Formula; Symmetry; System; Theory; Remark; Result; experimental value
Lu2TiO5; C2/c, no. 15; -; HSE06; without LO-TO splitting; highest optical phonon frequency at Γ 729 cm-1; -
KN3; R-3m, no. 166; +4.5% [1-100]/[11-20] shear strain; PBEsol; -; static relative permittivity 5; unstrained KN3 (I4/mcm): static permittivity 6.9
NaIn2GaBr4; P2/m; on the lattice of NaIn2GaI4; evGW0@PBEsol; -; calculated Eg 3.2 eV; -
CaCuF6; R-3, no. 148; -; PBEsol; -; enthalpy of formation -2.1 eV per atom; -
CuAlSTe; I212121, no. 24; -; r2SCAN; -; atomic volume 23 Å3/atom; -
Pt4Ag3; I4/mmm, no. 139; -; PET-OMat-S (machine-learned potential); -; lowest zone-centre optic mode frequency (negative when imaginary) 35.69 cm-1; -
Ti2ZrMoN4; P-6m2, no. 187; -; HSE06; doubtful: it includes the strain energy of another functional's geometry; enthalpy of formation -1.2 eV per atom; -
ZrTaAu; P4/nmm, no. 129; -; EAM (force field); doubtful: it relaxed to a cell whose proportions differ from the given one's by over 8%; largest normal-mode wavenumber at the simulation cell's Brillouin-zone center 175.8 cm-1; -